crystal; symmetry; case; method; remark; result
trigonal tin zinc sulfide (SnZnS2); P3m1; -; DFT (PBEsol); without LO-TO splitting; highest zone-center phonon frequency 320 cm-1
trigonal strontium manganese arsenide (SrMn2As2); P-3m1; lattice fixed to that of SrMn2P2; DFT-LDA; -; net magnetic moment 0.64 μB/atom
Sc2AgGa; Fm-3m; -; r²SCAN+rVV10; -; formation energy -0.52 eV/atom
cubic Ru-Pd-Ga compound RuPdGa2; Fm-3m; -; DFT (PBEsol); -; phonon-limited resistivity at 300 K 14.2 μΩ cm
L10 VIr; P4/mmm; +5.4% shear strain between [110] and [001]; optB88-vdW; -; "density of states within about 0.2 eV of the Fermi level 1.141 states/eV per atom; mean Fermi velocity 4.303 10⁵ m/s; energy relative to the unstrained cell 18.43 meV/atom; shear stress 7.871 GPa"
Ir2PdZn3; P4/mmm; -; DFT (PBEsol); -; volume 13.5 Å³/atom
rhombohedral cadmium mercury zinc sulfide (CdHg3ZnS5); R3m; -; DFT (r2SCAN); -; lowest optical phonon at the zone centre (negative if imaginary) 18.32 cm⁻¹
Y2RhAuAl4; Amm2; -; MS2; -; calculated band gap 0.00 eV
hexagonal Y2CN2O2; P63/mmc; -; DFT (r2SCAN); -; formation energy -2.43 eV/atom
hexagonal Zr-Ag-Zn compound Zr2AgZn6; P6/mmm; -; hybrid DFT (HSE06); -; density of states within about 0.2 eV of the Fermi level 0.501 states/eV per atom
tetragonal calcium zirconium antimonide (CaZrSb); P4/nmm; -; HSE12s; -; calculated band gap 0.00 eV
Mg2Cd3SeS4; Cm; -; DFT (r2SCAN); -; calculated band gap 2.23 eV
Cd3Hg2S4Te; Imm2; -; DFT-LDA; -; lowest optical phonon at the zone centre (negative if imaginary) 18.37 cm⁻¹
rhombohedral RbZnCdBO3Cl2; R3; -; DFT (PBEsol); -; formation energy -1.78 eV/atom
ZrWAlC; P-3m1; -; MACE-MPA-0 (machine-learned potential); without LO-TO splitting; highest zone-center phonon frequency 487 cm-1
monoclinic PbSnSSe; P2/m; -0.5% [100] uniaxial strain; DFT (r2SCAN); -; "lattice constant a 7.311 Å; lattice constant b 4.246 Å; lattice constant c 7.370 Å; density 6.728 g/cm³; mean distance to the nearest neighbour 2.980 Å; shortest distance from Sn to its first shell of neighbours 2.961 Å"